Crystal & Space group & measured & Method & Result \\
\hline
Fe2SbF9 & C2 & - & PBE & crystal density 3.89 g/cc; energy relative to the most stable decomposition products 55 meV per atom; cohesive energy (E$_{coh}$) 4.10 eV atom⁻¹ \\
MnWO4 & P63mc & MnWO4 (ferberite type (huebnerite), P2/c): density = 7.265 g/cm³ (X-ray) & PBE & crystal density 3.03 g/cc; energy relative to the most stable decomposition products -33 meV per atom; cohesive energy (E$_{coh}$) 6.10 eV atom⁻¹ \\
K2PdSb2 & Cmcm & - & r2SCAN & crystal density 4.30 g/cc; cohesive energy (E$_{coh}$) 2.77 eV atom⁻¹ \\
NaBSe$_{2}$ & C2/m, No. 12 & - & r2SCAN & crystal density 3.00 g/cc; cohesive energy (E$_{coh}$) 3.71 eV atom⁻¹ \\
CrOsB$_{8}$ & P2$_{1}$2$_{1}$2, No. 18 & - & PBE & crystal density 6.92 g/cc; energy relative to the most stable decomposition products 96 meV per atom; cohesive energy (E$_{coh}$) 6.38 eV atom⁻¹; density of states at the Fermi energy 0.37 per eV per atom \\
V$_{2}$O$_{5}$ (vanadium(V) oxide) & I4$_{1}$, No. 80 & V2O5 (shcherbinaite, Pmmn): density = 3.36 g/cm³ (synthetic) & r²SCAN+U & crystal density 1.81 g/cc \\
LaMgCu$_{2}$ & P6$_{3}$/mmc, No. 194 & - & r2SCAN & crystal density 5.78 g/cc; energy relative to the most stable decomposition products 29 meV per atom; cohesive energy (E$_{coh}$) 3.51 eV atom⁻¹; density of states at the Fermi energy 0.74 per eV per atom \\
GaSbO$_{4}$ (gallium antimonate) & Pnc2, No. 30 & GaSbO4 (rutile, P42/mnm): density = 6.54 g/cm³ & r²SCAN+rVV10 & crystal density 6.73 g/cc; cohesive energy (E$_{coh}$) 4.72 eV atom⁻¹ \\
ordered VBr$_{2.5}$Cl$_{0.5}$ & P1, No. 1 & - & r²SCAN+U+rVV10 & crystal density 4.15 g/cc; energy relative to the most stable decomposition products 2 meV per atom \\
W$_{4}$CrSi$_{2}$B & I4/mcm, No. 140 & - & r2SCAN & crystal density 13.71 g/cc; energy relative to the most stable decomposition products 34 meV per atom; cohesive energy (E$_{coh}$) 6.56 eV atom⁻¹; density of states at the Fermi energy 0.48 per eV per atom \\
Fr$_{4}$SnBi$_{2}$Te & Cm, No. 8 & - & r²SCAN+rVV10 & crystal density 5.54 g/cc; energy relative to the most stable decomposition products 185 meV per atom \\
CaBeF$_{4}$ (calcium fluoroberyllate) & I4$_{1}$/amd, No. 141 & - & r2SCAN & crystal density 2.89 g/cc; energy relative to the most stable decomposition products -32 meV per atom; cohesive energy (E$_{coh}$) 5.47 eV atom⁻¹ \\
CaFe$_{2}$P$_{4}$ & I4/mmm, No. 139 & - & r2SCAN & crystal density 4.03 g/cc; energy relative to the most stable decomposition products 129 meV per atom; cohesive energy (E$_{coh}$) 4.12 eV atom⁻¹; density of states at the Fermi energy 0.26 per eV per atom \\
Ba$_{2}$La$_{3}$Cu$_{4}$O$_{11}$ & I4mm, No. 107 & - & r2SCAN & crystal density 6.65 g/cc; energy relative to the most stable decomposition products 33 meV per atom; cohesive energy (E$_{coh}$) 5.43 eV atom⁻¹; density of states at the Fermi energy 0.29 per eV per atom \\
Ta$_{3}$Ge & I$\bar{4}$, No. 82 & density = 14.83 g/cm³ (Fe3P type, X-ray density, X-ray powder diffraction) & r2SCAN & crystal density 14.79 g/cc; energy relative to the most stable decomposition products 19 meV per atom; cohesive energy (E$_{coh}$) 7.25 eV atom⁻¹; density of states at the Fermi energy 0.61 per eV per atom \\
LiV$_{2}$F$_{6}$ & P$\bar{3}$1c, No. 163 & - & r2SCAN & crystal density 3.80 g/cc; cohesive energy (E$_{coh}$) 5.02 eV atom⁻¹; density of states at the Fermi energy 0.463 per eV per atom \\